First-principles data

When La1 O6 Sb1 Zr1 [P312] is calculated with HSE06, the magnetic moment per atom is 0.00 μB per atom.

When C4 N1 Ti8 [R-3m] is calculated with r2SCAN, the magnetic moment per atom is 0.00 μB per atom.

When Ca1 Cu1 Pd2 [I4/mmm] is calculated with r2SCAN, the magnetic moment per atom is 0.00 μB per atom.

We ran PBEsol on C1 O1 Sc2 [R-3m] and found that its magnetic moment per atom is 0.00 μB per atom.

When orthorhombic Sc2Mo3O12 is calculated with r2SCAN+U, the magnetic moment per atom is 0.00 μB per atom.

When S4 Sb1 Sc5 [Immm] is calculated with r2SCAN+rVV10, the magnetic moment per atom is 0.00 μB per atom.

When NbPd6Cd [P4/mmm] is calculated with r2SCAN, the magnetic moment per atom is 0.00 μB per atom.

When Li2 Ni1 O8 Sn3 [R-3m] is calculated with r2SCAN+U, the magnetic moment per atom is 0.00 μB per atom.

When Heusler Ru2MnGa is calculated with r2SCAN, the magnetic moment per atom is 0.00 μB per atom.

We ran r2SCAN+rVV10 on Cu2 Pt3 Sr1 [P6/mmm] and found that its magnetic moment per atom is 0.00 μB per atom.

When B3 Mg4 O10 Tb1 [Cm] is calculated with r2SCAN (remark: 4f moments left out), the magnetic moment per atom is 0.00 μB per atom.

When B1 Dy5 O13 Si2 [P21/m] is calculated with r2SCAN (remark: 4f moments left out), the magnetic moment per atom is 0.00 μB per atom.

When Rb2 S2 Se1 Si1 [P-1] is calculated with r2SCAN+rVV10, the magnetic moment per atom is 0.00 μB per atom.

When La1 Pd1 Zn1 [Pnma] is calculated with r2SCAN, the magnetic moment per atom is 0.00 μB per atom.

We ran PBEsol on O2 Pb1 Y2 [I4/mmm] and found that its magnetic moment per atom is 0.00 μB per atom.

We ran r2SCAN on B16 Co15 Sb1 [Cm] and found that its magnetic moment per atom is 0.00 μB per atom.